Simulation summary

Within DFT (PBE), a 2D slab of NbHfS$_4$ (+1% equibiaxial in-plane strain) is found to have a density of states N(E) averaged over approximately E$_F$ ± 0.2 eV of 0.448 states/eV per atom, an E$_{strain}$ of 1.876 meV atom⁻¹ and an average in-plane stress σ$_{2D}$ (+ tensile, − compressive) of 0.965 N/m.